According to PBEsol, intermetallic Y5Pt3 [P63/mcm, #193] (geometry optimized at the r²SCAN level) has a ⟨v_F⟩ of 2.55 ×10⁵ m/s.
At the LAK level, Ba3Al2Sn2 [Immm] (r2SCAN structure, axes a < b < c) shows a ⟨v_F⟩ of 4.02 ×10⁵ m/s.
At the HSE06 level, the hafnium ruthenium germanide HfRuGe [P-62m, #189] (geometry optimized at the r²SCAN level) shows a ⟨v_F⟩ of 6.58 ×10⁵ m/s.
According to LAK, CsCl-type ScZn (geometry optimized at the r²SCAN level) has a ⟨v_F⟩ of 5.26 ×10⁵ m/s.
According to HSE06, parkerite-type Ni3Bi2Se2 (r2SCAN-optimized geometry, lattice parameters a > b > c) has a ⟨v_F⟩ of 7.95 ×10⁵ m/s.
According to LAK, the strontium gallium germanide SrGaGe [P63/mmc, #194] (geometry optimized at the r²SCAN level) has a ⟨v_F⟩ of 4.98 ×10⁵ m/s.
According to r2SCAN + spin-orbit coupling, the lithium silver germanide LiAg2Ge [Fm-3m, #225] (geometry optimized at the r²SCAN level) has a ⟨v_F⟩ of 10.9 ×10⁵ m/s.
According to r2SCAN + spin-orbit coupling, CsCl-type RhIn [Pm-3m, #221] (geometry optimized at the r²SCAN level) (remark: the lattice has imaginary phonons at 295 K in one or more functionals) has a ⟨v_F⟩ of 6.96 ×10⁵ m/s.
According to r2SCAN, the rubidium copper sulfide Rb3Cu8S6 [C2/m, #12] (relaxed using the r2SCAN functional, b the shortest axis and a the longest) has a ⟨v_F⟩ of 2.21 ×10⁵ m/s.
At the PBEsol level, tetragonal MoB (geometry optimized at the r²SCAN level) shows a ⟨v_F⟩ of 6.24 ×10⁵ m/s.
At the PBEsol level, LaI [P63/mmc] (r2SCAN structure) (remark: the structure isn't fully relaxed; without dispersion, so weakly bound layers or chains may lie too far apart) shows a ⟨v_F⟩ of 4.34 ×10⁵ m/s.
At the r2SCAN + spin-orbit coupling level, L12 Ni3Ge (geometry optimized at the r²SCAN level) shows a ⟨v_F⟩ of 1.82 ×10⁵ m/s.
According to r2SCAN + spin-orbit coupling, the sodium zinc antimonide NaZnSb [P4/nmm, #129] (geometry optimized at the r²SCAN level) (remark: its Fermi surface is small, so slight doping could change this greatly; it has a gap, or nearly one, in some functional, so may be no metal) has a ⟨v_F⟩ of 4.75 ×10⁵ m/s.
According to PBEsol, TiP-type ZrAs [P63/mmc] (r2SCAN structure) has a ⟨v_F⟩ of 4.61 ×10⁵ m/s.
According to r2SCAN, Heusler Ni2NbGa [Fm-3m, #225] (geometry optimized at the r²SCAN level) (remark: the lattice has imaginary phonons at 295 K in one or more functionals) has a ⟨v_F⟩ of 3.97 ×10⁵ m/s.
According to r2SCAN, Nb3AsTe3 [P63/m, #176] (geometry optimized at the r²SCAN level) has a ⟨v_F⟩ of 2.79 ×10⁵ m/s.
At the PBEsol level, intermetallic Sr2Bi3 [Pnna, #52] (r2SCAN-optimized geometry, lattice parameters a > b > c) (remark: without dispersion, so weakly bound layers or chains may lie too far apart) shows a ⟨v_F⟩ of 6.19 ×10⁵ m/s.
At the PBEsol level, trigonal BaSi2 [P-3m1] (r2SCAN structure) shows a ⟨v_F⟩ of 6.77 ×10⁵ m/s.
At the r2SCAN + spin-orbit coupling level, the hafnium cobalt phosphide HfCoP [Pnma, #62] (at the r2SCAN equilibrium geometry, lattice constants ordered b < a < c) (remark: its Fermi surface is small, so slight doping could change this greatly) shows a ⟨v_F⟩ of 2.53 ×10⁵ m/s.
At the HSE06 level, LuHCl [R-3m, #166] (geometry optimized at the r²SCAN level) (remark: without dispersion, so weakly bound layers or chains may lie too far apart) shows a ⟨v_F⟩ of 4.28 ×10⁵ m/s.
At the r2SCAN + spin-orbit coupling level, the rubidium silver fluoride RbAgF3 [I4/mcm, #140] (geometry optimized at the r²SCAN level) shows a ⟨v_F⟩ of 4.49 ×10⁵ m/s.
According to r2SCAN, intermetallic RbAu3Ga2 [Pnma, #62] (relaxed using the r2SCAN functional, b the shortest axis and a the longest) has a ⟨v_F⟩ of 5.55 ×10⁵ m/s.
At the LAK level, the silver bismuth sulfide AgBi6S9 [C2/m, #12] (at the r2SCAN equilibrium geometry, lattice constants ordered b < a < c) (remark: without dispersion, so weakly bound layers or chains may lie too far apart) shows a ⟨v_F⟩ of 7.02 ×10⁵ m/s.
At the r2SCAN + spin-orbit coupling level, intermetallic LaIrIn2 [Cmcm, #63] (r2SCAN cell and atomic positions, with b > c > a) shows a ⟨v_F⟩ of 5.12 ×10⁵ m/s.